First-principles data

[r2SCAN + T-matrix and Boltzmann transport] 4H-SiC (P63mc), Zn on C's site, 4H polytype, hexagonal (h) C site, charge +1, 3 unpaired electrons, no free-carrier scattering, 1e20 defects/cm³ (remark: this method missed its lab check on dopants that give free carriers; the defect's scattering is probably a little low; leaves out scattering by the defect's spin or reorientation): avg. phonon-defect relaxation rate 1/τ_def (f = 2 THz) = 0.74 ns⁻¹, avg. phonon-defect relaxation rate 1/τ_def (f = 3 THz) = 9.1 ns⁻¹, avg. phonon-defect relaxation rate 1/τ_def (f = 4 THz) = 420 ns⁻¹, avg. phonon-defect relaxation rate 1/τ_def (f = 6 THz) = 60 ns⁻¹, avg. phonon-defect relaxation rate 1/τ_def (f = 8 THz) = 110 ns⁻¹, avg. phonon-defect relaxation rate 1/τ_def (f = 12 THz) = 120 ns⁻¹
[PBEsol (partly with r2SCAN force constants) + T-matrix and Boltzmann transport] rhombohedral ZnInGaO4 (R3m, #160), phosphorus-on-oxygen substitution (P(O)), ordered model, (3 Ga + 1 Zn)-coordinated O site, charge +1, P relaxed off the site, no free-carrier scattering, 1e20 defects/cm³ (remark: the same calculation in r2SCAN missed its lab check on dopants that give free carriers; the defect's scattering is probably a little low; the real, disordered material conducts heat much less well): avg. phonon-defect relaxation rate 1/τ_def (f = 0.5 THz) = 0.050 ns⁻¹, avg. phonon-defect relaxation rate 1/τ_def (f = 1 THz) = 1.0 ns⁻¹, avg. phonon-defect relaxation rate 1/τ_def (f = 1.5 THz) = 7.7 ns⁻¹, avg. phonon-defect relaxation rate 1/τ_def (f = 2 THz) = 60 ns⁻¹, avg. phonon-defect relaxation rate 1/τ_def (f = 3 THz) = 67 ns⁻¹, avg. phonon-defect relaxation rate 1/τ_def (f = 4 THz) = 110 ns⁻¹
[PBEsol (partly with r2SCAN force constants) + T-matrix and Boltzmann transport] cubic C (Fd-3m, #227), substitutional tellurium impurity (Te(C)), charge +2, no free-carrier scattering, 1e20 defects/cm³ (remark: the same calculation in r2SCAN missed its lab check on dopants that give free carriers; from a small supercell, whose images affect the defect strongly): avg. phonon-defect relaxation rate 1/τ_def (f = 4 THz) = 11 ns⁻¹, avg. phonon-defect relaxation rate 1/τ_def (f = 6 THz) = 780 ns⁻¹, avg. phonon-defect relaxation rate 1/τ_def (f = 8 THz) = 210 ns⁻¹, avg. phonon-defect relaxation rate 1/τ_def (f = 12 THz) = 73 ns⁻¹, avg. phonon-defect relaxation rate 1/τ_def (f = 16 THz) = 120 ns⁻¹, avg. phonon-defect relaxation rate 1/τ_def (f = 24 THz) = 100 ns⁻¹
[r2SCAN + T-matrix and Boltzmann transport] α-Al2O3 (R-3c), Fe on Al's site, neutral, 5 unpaired electrons, 1e20 defects/cm³ (remark: this method missed its lab check; leaves out scattering by the defect's spin or reorientation): avg. phonon-defect relaxation rate 1/τ_def (f = 2 THz) = 0.15 ns⁻¹, avg. phonon-defect relaxation rate 1/τ_def (f = 3 THz) = 1.0 ns⁻¹, avg. phonon-defect relaxation rate 1/τ_def (f = 4 THz) = 5.1 ns⁻¹, avg. phonon-defect relaxation rate 1/τ_def (f = 6 THz) = 140 ns⁻¹, avg. phonon-defect relaxation rate 1/τ_def (f = 8 THz) = 93 ns⁻¹, avg. phonon-defect relaxation rate 1/τ_def (f = 12 THz) = 67 ns⁻¹
[HSE06 (partly with r2SCAN force constants) + T-matrix and Boltzmann transport] cubic BN, fluorine-on-nitrogen substitution (F(N)), neutral, 1e20 defects/cm³ (remark: the same calculation in r2SCAN missed its lab check; from a small supercell, whose images affect the defect strongly; rough, as a distortion around the defect is nearly unstable): avg. phonon-defect relaxation rate 1/τ_def (f = 3 THz) = 2.5 ns⁻¹, avg. phonon-defect relaxation rate 1/τ_def (f = 4 THz) = 37 ns⁻¹, avg. phonon-defect relaxation rate 1/τ_def (f = 6 THz) = 40 ns⁻¹, avg. phonon-defect relaxation rate 1/τ_def (f = 8 THz) = 170 ns⁻¹, avg. phonon-defect relaxation rate 1/τ_def (f = 12 THz) = 77 ns⁻¹, avg. phonon-defect relaxation rate 1/τ_def (f = 16 THz) = 140 ns⁻¹
[HSE06 (partly with r2SCAN force constants) + T-matrix and Boltzmann transport] wurtzite GaN (P63mc), As on N's site, charge +1, 1 unpaired electron, no free-carrier scattering, 1e20 defects/cm³ (remark: the same calculation in r2SCAN missed its lab check on dopants that give free carriers; the defect's scattering is probably a little low; leaves out scattering by the defect's spin or reorientation; rough, as its electronic state depends on the k-points): avg. phonon-defect relaxation rate 1/τ_def (f = 1 THz) = 0.67 ns⁻¹, avg. phonon-defect relaxation rate 1/τ_def (f = 1.5 THz) = 4.3 ns⁻¹, avg. phonon-defect relaxation rate 1/τ_def (f = 2 THz) = 20 ns⁻¹, avg. phonon-defect relaxation rate 1/τ_def (f = 3 THz) = 190 ns⁻¹, avg. phonon-defect relaxation rate 1/τ_def (f = 4 THz) = 130 ns⁻¹, avg. phonon-defect relaxation rate 1/τ_def (f = 6 THz) = 86 ns⁻¹
[HSE06 (partly with r2SCAN force constants) + T-matrix and Boltzmann transport] InP, silver-on-indium substitution (Ag(In)), charge -2, no free-carrier scattering, 1e20 defects/cm³ (remark: the same calculation in r2SCAN missed its lab check on dopants that give free carriers; the defect's scattering is probably a little low; the change in the bonds probably reaches beyond the atoms calculated): avg. phonon-defect relaxation rate 1/τ_def (f = 0.5 THz) = 0.027 ns⁻¹, avg. phonon-defect relaxation rate 1/τ_def (f = 1 THz) = 0.70 ns⁻¹, avg. phonon-defect relaxation rate 1/τ_def (f = 1.5 THz) = 19 ns⁻¹, avg. phonon-defect relaxation rate 1/τ_def (f = 2 THz) = 49 ns⁻¹, avg. phonon-defect relaxation rate 1/τ_def (f = 3 THz) = 44 ns⁻¹
[PBEsol (partly with r2SCAN force constants) + T-matrix and Boltzmann transport] AlSb, vacant Al lattice site, charge -3, no free-carrier scattering, 1e20 defects/cm³ (remark: the same calculation in r2SCAN missed its lab check on dopants that give free carriers; the defect's scattering is probably a little low; the change in the bonds probably reaches beyond the atoms calculated; from a small supercell, whose images affect the defect strongly; a lower structure may have been missed; this charge state may not be the stable one): avg. phonon-defect relaxation rate 1/τ_def (f = 0.5 THz) = 0.32 ns⁻¹, avg. phonon-defect relaxation rate 1/τ_def (f = 1 THz) = 7.6 ns⁻¹, avg. phonon-defect relaxation rate 1/τ_def (f = 1.5 THz) = 61 ns⁻¹, avg. phonon-defect relaxation rate 1/τ_def (f = 2 THz) = 79 ns⁻¹, avg. phonon-defect relaxation rate 1/τ_def (f = 3 THz) = 120 ns⁻¹
[HSE06 (partly with r2SCAN force constants) + T-matrix and Boltzmann transport] MgO, sodium-on-magnesium substitution (Na(Mg)), charge -1, no free-carrier scattering, 1e20 defects/cm³ (remark: the same calculation in r2SCAN missed its lab check on dopants that give free carriers; the defect's scattering is probably a little low): avg. phonon-defect relaxation rate 1/τ_def (f = 2 THz) = 0.046 ns⁻¹, avg. phonon-defect relaxation rate 1/τ_def (f = 3 THz) = 0.26 ns⁻¹, avg. phonon-defect relaxation rate 1/τ_def (f = 4 THz) = 0.86 ns⁻¹, avg. phonon-defect relaxation rate 1/τ_def (f = 6 THz) = 5.0 ns⁻¹, avg. phonon-defect relaxation rate 1/τ_def (f = 8 THz) = 38 ns⁻¹, avg. phonon-defect relaxation rate 1/τ_def (f = 12 THz) = 81 ns⁻¹
[r2SCAN + T-matrix and Boltzmann transport] monoclinic HfO2, hydrogen at an interstitial site (H(i)), charge +1, no free-carrier scattering, 1e20 defects/cm³ (remark: this method missed its lab check on dopants that give free carriers; the defect's scattering is probably a little low; the host's anharmonic force constants fit less well than usual): avg. phonon-defect relaxation rate 1/τ_def (f = 1.5 THz) = 0.41 ns⁻¹, avg. phonon-defect relaxation rate 1/τ_def (f = 2 THz) = 1.5 ns⁻¹, avg. phonon-defect relaxation rate 1/τ_def (f = 3 THz) = 9.8 ns⁻¹, avg. phonon-defect relaxation rate 1/τ_def (f = 4 THz) = 23 ns⁻¹, avg. phonon-defect relaxation rate 1/τ_def (f = 6 THz) = 40 ns⁻¹, avg. phonon-defect relaxation rate 1/τ_def (f = 8 THz) = 51 ns⁻¹
[PBEsol (partly with r2SCAN force constants) + T-matrix and Boltzmann transport] AlN, nickel at an interstitial site (Ni(i)), charge +2, 2 unpaired electrons, no free-carrier scattering, 1e20 defects/cm³ (remark: the same calculation in r2SCAN missed its lab check on dopants that give free carriers; the defect's scattering is probably a little low; leaves out scattering by the defect's spin or reorientation): avg. phonon-defect relaxation rate 1/τ_def (f = 2 THz) = 0.95 ns⁻¹, avg. phonon-defect relaxation rate 1/τ_def (f = 3 THz) = 6.5 ns⁻¹, avg. phonon-defect relaxation rate 1/τ_def (f = 4 THz) = 35 ns⁻¹, avg. phonon-defect relaxation rate 1/τ_def (f = 6 THz) = 160 ns⁻¹, avg. phonon-defect relaxation rate 1/τ_def (f = 8 THz) = 120 ns⁻¹, avg. phonon-defect relaxation rate 1/τ_def (f = 12 THz) = 140 ns⁻¹
[HSE06 (partly with r2SCAN force constants) + T-matrix and Boltzmann transport] GaAs, antimony-on-arsenic substitution (Sb(As)), neutral, 1e20 defects/cm³ (remark: the same calculation in r2SCAN missed its lab check): avg. phonon-defect relaxation rate 1/τ_def (f = 0.5 THz) = 0.0059 ns⁻¹, avg. phonon-defect relaxation rate 1/τ_def (f = 1 THz) = 0.13 ns⁻¹, avg. phonon-defect relaxation rate 1/τ_def (f = 1.5 THz) = 1.4 ns⁻¹, avg. phonon-defect relaxation rate 1/τ_def (f = 2 THz) = 21 ns⁻¹, avg. phonon-defect relaxation rate 1/τ_def (f = 3 THz) = 15 ns⁻¹, avg. phonon-defect relaxation rate 1/τ_def (f = 4 THz) = 1.9 ns⁻¹